Calculated properties

crystal	case	functional	remark	log10 of the net rate per site in s⁻¹, ignoring competing reactions (150 °C)	log10 of the net rate per site in s⁻¹, ignoring competing reactions (250 °C)	log10 of the net rate per site in s⁻¹, ignoring competing reactions (350 °C)
a-HfO$_2$ (6.7 OH/nm²)	reaction [C4H9S]* + Y(MeCp)3 → MeCp* + [C4H9S]Y(MeCp)2 (Y(MeCp)3 = tris(methylcyclopentadienyl)yttrium) at a full inhibitor layer of butanethiol (bound by BuSH + OH* → C4H9S* + H2O; 3.3 per nm²), in-plane cell area 1.19 nm², pressure of the gas 10 Pa	transition-state theory on HSE06-D3(BJ)//r2SCAN+rVV10	not checked against measurements; crowded by its periodic images; from a constrained structure, not a true saddle; in the adsorbed product the ligand only bridges to the surface; one patch of a glass that a learned potential made; with estimated vibrations	-8.4	-7.2	-6.6